Computed values

RbTlSc2Te4 (P-6m2); SevenNet-0 (machine-learned potential); second-order elastic constant C44: 11.66 GPa; ν_VRH: 0.306; longitudinal wave velocity of the polycrystalline aggregate: 2.781 km s⁻¹; polycrystalline transverse sound velocity: 1.470 km s⁻¹; θD from the mean sound velocity: 151.7 K
Hf8Ru3Au (No. 123); GGA-PBEsol; second-order elastic constant C44: 82.84 GPa; ν_VRH: 0.291; longitudinal wave velocity of the polycrystalline aggregate: 4.237 km s⁻¹; polycrystalline transverse sound velocity: 2.300 km s⁻¹; θD from the mean sound velocity: 289.1 K
BiAt3 (R-3); PET-MAD-S 1.6+D3(BJ) (machine-learned potential); second-order elastic constant C44: 6.43 GPa; ν_VRH: 0.302
ZrCo5 (No. 216); r²SCAN; second-order elastic constant C44: 92.20 GPa; maximum site-projected spin moment: 1.884 Bohr magnetons; element-resolved orbital moment for the most magnetic element: 0.085 Bohr magnetons; ν_VRH: 0.349; longitudinal wave velocity of the polycrystalline aggregate: 5.507 km s⁻¹; polycrystalline transverse sound velocity: 2.655 km s⁻¹
CaAu4In2Sn (No. 166); PET-OMat-S (machine-learned potential); second-order elastic constant C44: 6.56 GPa; ν_VRH: 0.439; longitudinal wave velocity of the polycrystalline aggregate: 2.510 km s⁻¹; polycrystalline transverse sound velocity: 0.828 km s⁻¹; θD from the mean sound velocity: 99.85 K
ZrMn6GaSi5 (No. 187); SevenNet-0 (machine-learned potential); second-order elastic constant C44: 53.76 GPa; ν_VRH: 0.355; longitudinal wave velocity of the polycrystalline aggregate: 6.300 km s⁻¹; polycrystalline transverse sound velocity: 2.983 km s⁻¹; θD from the mean sound velocity: 426.6 K
CrPt5 (P4/mmm); MACE-MPA-0 (machine-learned potential); second-order elastic constant C44: 74.60 GPa; ν_VRH: 0.363; longitudinal wave velocity of the polycrystalline aggregate: 4.169 km s⁻¹; polycrystalline transverse sound velocity: 1.933 km s⁻¹; θD from the mean sound velocity: 262.0 K
MgZrIrIn (No. 216); LDA; second-order elastic constant C44: 104.7 GPa; ν_VRH: 0.336; longitudinal wave velocity of the polycrystalline aggregate: 4.776 km s⁻¹; polycrystalline transverse sound velocity: 2.372 km s⁻¹; θD from the mean sound velocity: 306.9 K
Hg3Zn3S2Se4 (No. 156); Stillinger-Weber (force field); second-order elastic constant C44: 21.99 GPa; ν_VRH: 0.325; longitudinal wave velocity of the polycrystalline aggregate: 3.866 km s⁻¹; polycrystalline transverse sound velocity: 1.967 km s⁻¹; θD from the mean sound velocity: 226.2 K
Sc2GeTe4 (No. 227); GAM; second-order elastic constant C44: 8.45 GPa; ν_VRH: 0.380; longitudinal wave velocity of the polycrystalline aggregate: 3.135 km s⁻¹; polycrystalline transverse sound velocity: 1.377 km s⁻¹; θD from the mean sound velocity: 142.6 K
Sc4MoIr3 (No. 139); PET-OMat-S (machine-learned potential); second-order elastic constant C44: 58.50 GPa; ν_VRH: 0.333; longitudinal wave velocity of the polycrystalline aggregate: 4.581 km s⁻¹; polycrystalline transverse sound velocity: 2.290 km s⁻¹; θD from the mean sound velocity: 296.6 K
Pt5Ag (No. 189); SevenNet-l3i5 (machine-learned potential); second-order elastic constant C44: 46.74 GPa; ν_VRH: 0.349; longitudinal wave velocity of the polycrystalline aggregate: 3.384 km s⁻¹; polycrystalline transverse sound velocity: 1.629 km s⁻¹; θD from the mean sound velocity: 214.4 K
PdPtAgZn (I4/mmm); PET-OMAD-S (machine-learned potential); second-order elastic constant C44: 80.76 GPa; ν_VRH: 0.356; longitudinal wave velocity of the polycrystalline aggregate: 4.153 km s⁻¹; polycrystalline transverse sound velocity: 1.963 km s⁻¹; θD from the mean sound velocity: 268.4 K
ScSnO (No. 129); MACE-MPA-0 (machine-learned potential); second-order elastic constant C44: 12.43 GPa; ν_VRH: 0.290; longitudinal wave velocity of the polycrystalline aggregate: 4.251 km s⁻¹; polycrystalline transverse sound velocity: 2.313 km s⁻¹; θD from the mean sound velocity: 291.5 K
GeSnSTe (P4/mmm); PET-MAD-S 1.6 (machine-learned potential); second-order elastic constant C44: 18.05 GPa; ν_VRH: 0.259; longitudinal wave velocity of the polycrystalline aggregate: 4.077 km s⁻¹; polycrystalline transverse sound velocity: 2.325 km s⁻¹; θD from the mean sound velocity: 258.0 K
MgNbPt2 (P4/mmm); PET-OMAD-S (machine-learned potential); second-order elastic constant C44: 107.3 GPa; ν_VRH: 0.286; longitudinal wave velocity of the polycrystalline aggregate: 4.485 km s⁻¹; polycrystalline transverse sound velocity: 2.457 km s⁻¹; θD from the mean sound velocity: 326.0 K
Ba8LaYSe10 (No. 75); MACE-MPA-0 (machine-learned potential); second-order elastic constant C44: 15.69 GPa; ν_VRH: 0.258; longitudinal wave velocity of the polycrystalline aggregate: 3.665 km s⁻¹; polycrystalline transverse sound velocity: 2.092 km s⁻¹; θD from the mean sound velocity: 212.5 K
MnTiCu (No. 129); PET-OMat-S (machine-learned potential); second-order elastic constant C44: 84.95 GPa; ν_VRH: 0.329; longitudinal wave velocity of the polycrystalline aggregate: 4.981 km s⁻¹; polycrystalline transverse sound velocity: 2.516 km s⁻¹; θD from the mean sound velocity: 350.2 K
Mg3Cd2ZnTe6 (No. 156); MACE-MPA-0+D3(BJ) (machine-learned potential); second-order elastic constant C44: 9.90 GPa; ν_VRH: 0.363; longitudinal wave velocity of the polycrystalline aggregate: 3.489 km s⁻¹; polycrystalline transverse sound velocity: 1.617 km s⁻¹; θD from the mean sound velocity: 169.0 K
CoBiO (No. 166); SevenNet-0 (machine-learned potential); second-order elastic constant C44: 1.94 GPa; ν_VRH: 0.421
Zr8NiRuGa2 (No. 89); GGA-PBEsol; second-order elastic constant C44: 23.61 GPa; ν_VRH: 0.388; longitudinal wave velocity of the polycrystalline aggregate: 4.616 km s⁻¹; polycrystalline transverse sound velocity: 1.974 km s⁻¹; θD from the mean sound velocity: 248.1 K
Li2MgTiS4 (I-4); PET-MAD-S 1.6 (machine-learned potential); second-order elastic constant C44: 18.76 GPa; ν_VRH: 0.352; longitudinal wave velocity of the polycrystalline aggregate: 5.249 km s⁻¹; polycrystalline transverse sound velocity: 2.511 km s⁻¹; θD from the mean sound velocity: 302.5 K
Co3Pt2Ni3 (No. 166); EAM (force field); second-order elastic constant C44: 47.98 GPa; ν_VRH: 0.389; longitudinal wave velocity of the polycrystalline aggregate: 4.613 km s⁻¹; polycrystalline transverse sound velocity: 1.966 km s⁻¹; θD from the mean sound velocity: 293.1 K
Mg7S3Te4 (No. 160); SevenNet-0 (machine-learned potential); second-order elastic constant C44: 12.79 GPa; ν_VRH: 0.333; longitudinal wave velocity of the polycrystalline aggregate: 4.347 km s⁻¹; polycrystalline transverse sound velocity: 2.175 km s⁻¹; θD from the mean sound velocity: 235.9 K